Simulation summary

HSE06 predicts that Tm2CaO4 in Pnma, orthorhombic has an electronic dielectric constant of 3.68, a lowest optical phonon frequency at Γ of 37 cm-1, a maximum phonon frequency ω_max at Γ (with NAC) of 674 cm-1 and an average frequency ω_avg of the polar lattice vibrations of 60 cm-1.
r²SCAN predicts that ordered MgTe0.5Se0.5 in R3m, rhombohedral has an electronic dielectric constant of 4.67.
r²SCAN gives PbNa4Si2Se6 in C2, monoclinic an electronic dielectric constant of 5.54.
r²SCAN0 predicts that γ-magnesium orthogermanate has an electronic dielectric constant of 2.97, a lowest optical phonon frequency at Γ of 219 cm-1 and a maximum phonon frequency ω_max at Γ (with NAC) of 844 cm-1.